When strontium bromide (space group P4/n) (temperature: 300) is calculated with Boltzmann equation in PET-MAD, on a structure that the potential relaxed and DFT didn't, the average phonon broadening relative to mode frequency at room temperature from the BTE with a machine-learning force field is 8.80 %.